Simulation summary

vitreous Ta3N5, reaction Ta-N + H2O → Ta-OH + H-N of one molecule with one Ta-N bond, one typical site: 2.09 Å bond, attacked Ta with 5 N neighbors, leaving N with 4 Ta neighbors, angles to the bond 97°, 99° and 148° by transition-state theory on r²SCAN+rVV10 (remark: not checked against measurements; a learned potential made the glass; other bonds change too; the search is unsure in glasses with a metal; the attacked bond doesn't fully break; no tunnelling or back reaction) → log10 of the reaction rate constant k in s⁻¹ at 400 °C, starting from the molecular precursor state beside the bond 7.6, reaction rate per bond at 400 °C in equilibrium with a gas reservoir at 1 bar (log10 of the value in s⁻¹) 2.9, log10 of the reaction rate constant k in s⁻¹ at 900 °C, starting from the molecular precursor state beside the bond 10.0, reaction rate per bond at 900 °C in equilibrium with a gas reservoir at 1 bar (log10 of the value in s⁻¹) 3.7
α-quartz SiO2, complex formed by B replacing Si and F replacing O (B_{Si}–F_{O}), charge -1, spin 1/2, about C1 symmetry, nucleus: B with 3 O at 1.43 to 1.44 Å and 1 F at 1.48 Å, part of the defect, 3.45 Å from the atom with the most spin by HSE06 (remark: this charge is never the stable one) → CQ(¹¹B) 1.26 MHz, η 0.31, spin density integrated over the atom's Voronoi cell 0.006 electrons, local s-channel spin population (PAW-sphere projection) 0.001 electrons, local p-channel spin population (PAW-sphere projection) 0.004 electrons
polar orthorhombic (Pca2_1) ZrO2, Gd on 3.12% of cation sites, Sc on 3.12% of cation sites, compensating O vacancies on 1.56% of O sites, no applied stress, random alloy modelled by one Zr30GdScO63 SQS, single-domain, axis convention: 1 the longest axis, 3 parallel to P on the fluorite-referenced branch by HSE06 (remark: not checked against measurements) → elastic constant C44 83 GPa, elastic constant C55 73 GPa, elastic constant C66 109 GPa
(Ca, Si)-codoped w-AlN with Ca on 16.7% and Si on 16.7% of cation sites, (0001) epitaxial film, +3% biaxial strain, alloy modeled by one Al32Ca8Si8N48 SQS by r²SCAN+rVV10 → mass per unit volume 3.117 g/cc, effective polar optical phonon frequency in the plane normal to c 533 1/cm, effective polar optical phonon frequency parallel to the c axis 528 1/cm
isolated Ti⁰–Tc⁰ atom pair, ΔE = E_pair − ΣE_atom, lowest electronic state identified by scalar-relativistic MP2 (remark: not checked against measurements) → interaction energy ΔE_int at 0.35 Å 4373.9 eV, interaction energy ΔE_int at 0.4 Å 3037.6 eV, interaction energy ΔE_int at 0.45 Å 2183.3 eV, interaction energy ΔE_int at 0.5 Å 1604.9 eV, interaction energy ΔE_int at 0.6 Å 913.1 eV, interaction energy ΔE_int at 0.8 Å 293.5 eV
Si/Ti-terminated Ti5Si3(0001) with adsorbed SiCl2CH3 by r²SCAN+rVV10//rev-vdW-DF2 (remark: the same calculation in rev-vdW-DF2 missed its lab check; run without spin, with rev-vdW-DF2's change with spin added; the program warned about an electronic state) → ΔE_form (ref. CH4(g), SiH4(g), HCl(g), H2(g)) -4.15 eV
polar orthorhombic (Pca21) HfO2 with Mg on 3.12% of the cation sites and compensating vacancies on 1.56% of the O sites, (001) film at -3% biaxial strain, one quasi-random Hf31MgO63 cell, single domain, axis 1 the long one and 3 along the polarization as counted from fluorite by r²SCAN+rVV10 (remark: not checked against measurements) → piezoelectric tensor component e33 -0.29 C m⁻², piezoelectric tensor component e31 -0.45 C m⁻², piezoelectric tensor component e32 -1.58 C m⁻², piezoelectric tensor component e15 0.05 C m⁻², piezoelectric tensor component e24 0.84 C m⁻²
ferroelectric LiTaO3, Ar interstitial defect (Ar_{i}) by r²SCAN with HSE06 band edges (remark: the carriers may be the host's own; a lower state may be missing; the guest may have taken a host atom's site; an unsure finite-size correction; the host's gap is unsure; the carriers probably lie mostly on the host's atoms) → E(3+/4+) - E_VBM 1.04 eV, E_CBM - E(3+/4+) 4.40 eV
gas-phase dissociative ionization e⁻ + GeH(NMe2)2 → GeH(NMe2) + NMe2⁺ + 2 e⁻ by PBE0-D3(BJ)//ωB97X-D3(BJ) (remark: not checked against measurements; a ground state's spin is unsure; the ion is taken intact, though it has a lower isomer) → thermodynamic energy threshold E_thr at 0 K 9.96 eV
gas-phase dissociative ionization e⁻ + HfF2(NMe2) → HfF2⁺ + NMe2 + 2 e⁻ by CCSD(T)//ωB97X-D3(BJ) (remark: not checked against measurements) → thermodynamic energy threshold E_thr at 0 K 11.68 eV
W (Im-3m, #229), freestanding 0.67-nm-thick (110)-oriented thin film, 3-atomic-layer slab, ordered N adsorption on the top side at a coverage of 7 × 10¹⁴ atoms/cm², conduction along [001] at 300 K by r2SCAN (remark: not checked against measurements) → ballistic conductance per unit width for a Fermi level shift of -0.2 eV 7.97 G₀/nm, ballistic conductance per unit width for a Fermi level shift of -0.1 eV 8.77 G₀/nm, ballistic conductance per unit width for a Fermi level shift of +0.1 eV 7.05 G₀/nm, ballistic conductance per unit width for a Fermi level shift of +0.2 eV 6.01 G₀/nm
amorphous Al2O3 with 7.2 OH per nm², reaction C4H7O2* + H* → nPrCOOH at a full inhibitor layer of butanoic acid (bound by nPrCOOH + OH* → C4H7O2* + H2O; 4.5 per nm²), 1.11 nm² cell by optB88-vdW//r²SCAN+rVV10 (remark: r2SCAN+rVV10 missed its lab check on layers' densities and losses; one patch of a glass that a learned potential made; the slab has a lower form) → activation energy Ea 1.26 eV, ΔEr (products adsorbed on the surface) 0.99 eV
I41/amd TiO2 (anatase) as a freestanding (112) slab 2 cation layers thick, clean surface by r²SCAN+rVV10 (remark: not checked against measurements; the film left that phase as it relaxed, and what it became depends on the search) → mean d(M–O_2c) at the surface 1.81 Å, avg. Bader charge of surface O (CN = 2) -1.06 e, mean d(M–O_3c) at the surface 1.99 Å, avg. Bader charge of surface O (CN = 3) -1.19 e
amorphous Ga-Zn oxide (Ga:Zn = 1:1), H atom (neighbours Zn at 1.68 Å (which has 3 O), Zn at 1.71 Å (3 O); nearest O at 2.60 and 2.87 Å) at an O vacancy holding one H (charge +1; as H on metal; the missing O was bonded to 2 Ga and 2 Zn; nearest metals Zn at 1.8 Å, Zn at 2.0 Å, Ga at 2.5 Å, Zn at 3.0 Å and Ga at 3.0 Å) by HSE06 on r²SCAN geometries (remark: such values missed their lab check, which had only other elements; a learned potential made the glass) → C_Q(²H) 0.063 MHz, quadrupole asymmetry parameter η 0.38
interstitial H in amorphous InGaZnO4 (cooled at 3 K/ps), 168-atom sample no. 8 by r²SCAN + transition-state theory (remark: a learned potential made the glass; the activation energy is too high, to judge by measurements) → defect diffusivity at 100 °C in charge state +1, as log10(D in cm²/s) -19.1, defect diffusivity at 200 °C in charge state +1, as log10(D in cm²/s) -15.4, defect diffusivity at 300 °C in charge state +1, as log10(D in cm²/s) -13.0, defect diffusivity at 400 °C in charge state +1, as log10(D in cm²/s) -11.3
MoSi2 (I4/mmm, #139), freestanding 1.13-nm-thick (110)-oriented thin film, 5-layer slab by r2SCAN → N(EF) 0.266 states/(eV atom)
2×1-reconstructed clean Si(001), reaction PH3(g) → PH2* + H* (dissociative adsorption) at facing atoms of two dimer rows (bare Si and bare Si), 2.36 nm² supercell by HSE06-D3(BJ)//r²SCAN+rVV10 (remark: not checked against measurements) → ΔE_ads before reaction (negative if bound) -1.42 eV
the aqueous reaction HF + H15FSi10 (SMILES F[Si]12[SiH2][SiH]3[SiH2][SiH]([SiH2][SiH]([SiH2]3)[SiH2]1)[SiH2]2) → H16F2Si10 (SMILES F[Si]1(F)[SiH2][SiH]2[SiH2][SiH]([SiH3])[SiH2][SiH]([SiH2]2)[SiH2]1), undissociated molecules at 1 mol/L in pure water, no explicit solvent by LC-ωPBE-D3(BJ)/SMD//B3LYP-D4 (remark: checked against only a few measurements; the continuum hydrates HF too weakly) → ΔG_rxn at 25 °C -69.6 kJ/mol
In-Zn-O in the amorphous phase (In:Zn at. ratio 1:2), In atom (neighbours O at 2.11, 2.15, 2.16 and 2.17 Å; nearest metal Zn at 3.00 Å; 1.97 Å from the defect) with the most spin in its sphere at an O vacancy (charge +1; the missing O was bonded to 2 In and 2 Zn; nearest metals In at 2.0 Å, Zn at 2.3 Å, Zn at 2.5 Å, In at 2.7 Å and Zn at 3.2 Å) by LAK on r²SCAN geometries (remark: not checked against measurements; a learned potential made the glass; it may ionize in a larger cell; the isotropic part lacks core polarization; this form is never the stable one in HSE06) → ¹¹⁵In Fermi contact hyperfine coupling 1938 MHz, smallest-magnitude principal value of the ¹¹⁵In hyperfine tensor 1861 MHz, principal hyperfine parameter Aii of ¹¹⁵In (second largest in magnitude) 1866 MHz, principal hyperfine parameter Aii of ¹¹⁵In (largest in magnitude) 2087 MHz
CsCl-type NiAl(110) with one surface Al vacancy per cell, periodic surface cell of 93 Å² by r2SCAN (remark: not checked against measurements) → share of surface-reflected electrons that conserve k∥ 0.69, share of reflected electrons that change band 0.09
monoclinic HfO2, P replacing O (P_{O}), O site type: 3 × Hf at mean 2.08 Å, spin polarization 0 μB at q = +1 and 1 μB at q = 0 by HISS (remark: it has rearranged away from the named sites; a lower electronic state was found; one charge is never the lowest (negative U); the host also self-traps holes; such values missed their lab check) → emission linewidth at 0 K for hole capture by the 0 charge state 0.46 eV
Ta solute at the Σ5(210)[001] STGB in fcc Cu, solute at the Cu site with the most free volume, 1 atom per 0.86 nm² by r2SCAN (remark: this method missed its lab check) → dopant or impurity segregation energy, bulk Cu substitutional site as zero (negative if trapped) -0.55 eV
bare Mo(110), reaction MoCl5 → MoCl5* (between the inhibitors) at a full inhibitor layer of butanal (bound by butanal → C4H7O* + ½ H2; 5.9 per nm²), 1.54 nm² cell, gas at 10 Pa by transition-state theory on r²SCAN+rVV10 (remark: not checked against measurements; each molecule is taken to wait as the bound ion; from a constrained structure, not a true saddle; the adsorbed precursor is ionized, so this holds only at about one per cell; the inhibitors move aside, over an unknown barrier; the product can fall back, so it assumes a further step that takes 1 s; the top may be a constrained point on the way into the layer; with estimated vibrations) → base-10 logarithm of the per-site net rate in s⁻¹ at 250 °C, assuming no competing reactions 1.5, base-10 logarithm of the per-site net rate in s⁻¹ at 400 °C, assuming no competing reactions 1.4, base-10 logarithm of the per-site net rate in s⁻¹ at 550 °C, assuming no competing reactions -1.4
the gas-phase reaction BCl2(OEt) → BCl(OEt) + Cl by a collision-limit estimate on r²SCAN-D4//PBE0-D3(BJ) (remark: not checked against measurements) → log10 of the upper-bound first-order rate constant (s⁻¹) in the high-pressure limit at 200 °C -36.5, log10 of the upper-bound first-order rate constant (s⁻¹) in the high-pressure limit at 300 °C -27.1, log10 of the upper-bound first-order rate constant (s⁻¹) in the high-pressure limit at 400 °C -20.5